DFT results

r2SCAN predicts that Fr3Na(O2)4 (space group I-42m) has a field gradient Vzz (Na) of -0.69 ×10²¹ V/m², a field gradient's asymmetry (Na) of 0.06, a quadrupole coupling size (Na) of 1.74 MHz and a highest NQR line (Na) of 0.870 MHz. r2SCAN gives CuNO3 (space group R-3c) a field gradient Vzz (Cu) of -1.32 ×10²¹ V/m², a field gradient's asymmetry (Cu) of 0.00, a quadrupole coupling size (Cu) of 7.02 MHz, a highest NQR line (Cu) of 3.51 MHz, a field gradient Vzz (N) of -5.32 ×10²¹ V/m² and a field gradient's asymmetry (N) of 0.00. r²SCAN+rVV10 predicts that La4SiSbSe2 (space group P2/m) has a field gradient Vzz (Si) of 0.30 ×10²¹ V/m², a field gradient's asymmetry (Si) of 0.66, a field gradient Vzz (Sb) of 2.12 ×10²¹ V/m², a field gradient's asymmetry (Sb) of 0.74, a quadrupole coupling size (Sb) of 27.9 MHz and a highest NQR line (Sb) of 7.71 MHz. r2SCAN gives LaCoRhSi2 (space group I-4m2) a field gradient Vzz (La) of -6.64 ×10²¹ V/m², a field gradient's asymmetry (La) of 0.06, a quadrupole coupling size (La) of 33.1 MHz, a highest NQR line (La) of 7.09 MHz, a field gradient Vzz (Co) of -1.39 ×10²¹ V/m² and a field gradient's asymmetry (Co) of 0.05.